{"compound": "clean (110) surface of tungsten", "system": "reaction [CH2O]* + Mo(PhEt)2 → [CH2O]Mo(PhEt)* + PhEt (Mo(PhEt)2 = bis(ethylbenzene)molybdenum) at a full inhibitor layer of trimethoxy(propyl)silane (bound by Si(nPr)(OMe)3 → SiC5H13O2* + CH2O* + ½ H2; 2.0 per nm²), surface cell area 1.48 nm², p = 10 Pa", "method": "transition-state theory on r²SCAN+rVV10", "remark": "not checked against measurements; from a constrained structure, not a true saddle; the true top may be higher; with estimated vibrations", "log10 of the prefactor of the reaction from the adsorbed state in s⁻¹ at 250 °C": 11.6, "common logarithm of the forward reaction rate coefficient (per second, from the adsorbed state) at 250 °C": -8.6}
{"compound": "methyl-functionalized amorphous SiO2 (model of SiOCH) with 2.8 Si-CH3/nm² and 1.4 OH/nm²", "system": "reaction Mo(PhEt)2 → Mo(PhEt)* + PhEt (Mo(PhEt)2 = bis(ethylbenzene)molybdenum), surface cell area 1.45 nm², p = 10 Pa", "method": "transition-state theory on r²SCAN+rVV10", "remark": "this method missed its lab check on sticking probabilities; a higher saddle may lie on the way; a lower path may exist; an approximate top, which may be no true saddle; one patch of a glass that a learned potential made; the saddle covers only part of the step; the saddle may be that of another motion; the slab may have a lower form; with estimated vibrations", "log10 of the prefactor of the reaction from the adsorbed state in s⁻¹ at 250 °C": 13.3, "common logarithm of the forward reaction rate coefficient (per second, from the adsorbed state) at 250 °C": -9.4}
{"compound": "clean (110) surface of molybdenum", "system": "reaction BuPO3H2 → PC4H11O2* + O* (BuPO3H2 = butylphosphonic acid), surface cell area 1.12 nm², p = 10 Pa", "method": "transition-state theory on r²SCAN+rVV10", "remark": "this method missed its lab check on sticking probabilities; with estimated vibrations", "log10 of the prefactor of the reaction from the adsorbed state in s⁻¹ at 250 °C": 12.9, "common logarithm of the forward reaction rate coefficient (per second, from the adsorbed state) at 250 °C": 5.2}
{"compound": "bare Ru(0001)", "system": "reaction HfI4 → HfI3* + I* at a full inhibitor layer of butylphosphonic acid (bound by BuPO3H2 → PC4H10O3* + ½ H2; 5.7 per nm²), 1.57 nm² cell, gas at 10 Pa", "method": "transition-state theory on r²SCAN+rVV10", "remark": "not checked against measurements; from a constrained structure, not a true saddle; the inhibitors move aside, over an unknown barrier; the reference layer relaxed to a lower form; with estimated vibrations", "log10 of the prefactor of the reaction from the adsorbed state in s⁻¹ at 250 °C": 12.4, "common logarithm of the forward reaction rate coefficient (per second, from the adsorbed state) at 250 °C": -50.0}